Simulation summary

formula & space group & case & functional & remark & mean electron mass [electron masses] & experimental value \\
\hline
triclinic Li$_4$H$_{16}$As$_3$PC$_4$O$_{12}$ & P1, #1 & - & HSE06+D3(BJ) & doubtful: the cell isn't fully relaxed & 0.57 & - \\
hexagonal SnZnSeTe & P6$_3$mc, #186 & - & r2SCAN+rVV10 & - & 0.47 & - \\
trigonal Li$_2$SnF$_6$ (lithium hexafluorostannate) & P321, #150 & - & hybrid DFT (HSE06) & - & 0.75 & - \\
orthorhombic TiSSe & I2$_1$2$_1$2$_1$, #24 & uniaxial strain ∥ [010]: +2% & WC & - & 1.39 & - \\
CaB2O4 & Cccm & - & MS-PBEl & - & 1.07 & - \\
K2NiF4-type calcium orthosilicate & I4/mmm, #139 & at p = 4 GPa & rMS-RPBEl & - & 0.64 & - \\
baddeleyite-type TiO2 & P21/c & +2% uniaxial strain along [010] & mBEEF & - & 1.83 & unstrained TiO2 (anatase, I41/amd): electron mass = 1 m_e (smallest effective mass, slightly oxygen-deficient) \\
orthorhombic BeCd$_2$SeTe$_2$ & Imm2, #44 & at the lattice parameters of BeZn$_2$SeTe$_2$ & hybrid DFT (HSE06) & - & 0.38 & - \\